Computed values

[r2SCAN+rVV10] SiO2(101) (α-cristobalite, 4.9 single silanols/nm²), band of the Si-O stretch of OH bonded to Hf and Si (one mode per cell) at the reacting site after the step O-HfBr3* + H2S → O-HfBr2(SH)* + HBr (earlier: HfBr4 binds at O-H and loses Br as HBr), cell area 1.6 nm² (remark: such values missed their lab check in r2SCAN+rVV10; the product may have lower forms): harmonic vibrational frequency = 820 cm^-1, harmonic frequency with H replaced by D = 797 cm^-1
[r2SCAN meta-GGA] gallium zinc oxide (amorphous, 1 Ga per 1 Zn), Zn atom (bonded to 4 O; 3.66 Å from the defect) at an O vacancy (charge +2; the missing O was bonded to 2 Ga and 2 Zn; nearest metals Ga at 1.8 Å, Ga at 2.0 Å, Zn at 2.1 Å, Zn at 2.6 Å and Zn at 3.4 Å) (remark: such values missed their lab check; a learned potential made the glass): QCC C_Q for Zn-67 = 40.2 MHz, asymmetry parameter of the nuclear quadrupole interaction = 0.28
[HSE06-D3(BJ)//r2SCAN+rVV10] α-Al2O3(0001) bearing 15.3 bridging OH per nm² (hydroxylated), reaction O-H* + InCp → O-In* + CpH (first ligand exchange), 1.37 nm² supercell: vacuum-aligned lowest empty level of the slab after reaction and purge of any gaseous product = -1.08 eV
[r2SCAN+rVV10//rev-vdW-DF2] SiH2I2(ads) → SiH2I(ads) + I(ads) on Si-terminated NbSi2(10-12), CH3O-precovered at 7.8 nm⁻², surface cell area 1.53 nm² (remark: the same calculation in rev-vdW-DF2 missed its lab check on clean surfaces' barriers; the surface itself rearranges; it may split as it lands; the saddle has no imaginary mode on a rigid slab; the layer rearranges into a higher form than its reference, and a lower one may exist): ETS − EIS, with the adsorbed reactant as initial state = 2.83 eV